compound; space group; case; lab value; theory; remark; result
orthorhombic Ag₂O; Cmcm; -; Ag2O (Pn-3m): band gap = 1.2 eV; r²SCAN; -; theoretical energy gap 0.26 eV
trigonal Nb₂TiSiC₄; P3m1; -; -; r²SCAN; -; "cell parameter a 3.335 Å; c-axis length 10.74 Å; ρ_calc 4.973 g/cm3; nearest-neighbor distance averaged over all atoms 1.997 Å; minimum first-shell distance around Nb 2.061 Å; longest Nb–neighbour distance in the first coordination sphere 2.087 Å"
Al2CO; I-42d; +1% uniaxial strain along [100]; -; GGA-PBEsol; -; volume 11.2 A^3/atom
monoclinic SnBr₃; C2/m; -; -; HSE06+D3; without LO-TO splitting; ω_max(Γ) 269 cm-1